{"compound": "P-for-Si substitution in the near-interface region of SiO2 on polar-oriented 4H-SiC", "system": "3.2 Å from the SiO2/4H-SiC(0001) Si-face interface (interface 1), on the 4H-SiC side", "method": "hybrid DFT (HSE06)", "remark": "one site in one model; shallow levels aren't counted", "stable charge across the gap of 4H-SiC [e]": 1}